DFT results

Q: What does r²SCAN give for monoclinic Ca2RhSi2 (space group C2/m, #12)?
A: The plasma frequency ω_p is 2.91 eV, the Fermi-surface rms average of v_F is 4.19 ×10⁵ m/s, the ρλ is 25.6 ×10⁻¹⁶ Ω m², the plasma frequency along the direction where it is lowest is 1.86 eV, the largest principal value of ω_p is 4.08 eV and the resistivity scaling figure of merit ρλ for the best axis is 13.5 ×10⁻¹⁶ Ω m².

Task: estimate the r²SCAN result for Li2CaZrF8 (space group I-4).
Answer: volume 11 Å³/atom

Q: What does HSE06 give for tetragonal Sr2SnGe2 (space group P4/mbm, #127)?
A: The calculated bandgap energy is 0.0 eV.

Q: What does r2SCAN+rVV10 give for rhombohedral KCmNb6Cl18 (space group R3, #146)?
A: The nearest-neighbour bond length d(Nb–Cl) is 2.45 Å, the minimum Cm–Cl interatomic distance is 2.69 Å and the nearest-neighbour bond length d(K–Cl) is 3.37 Å.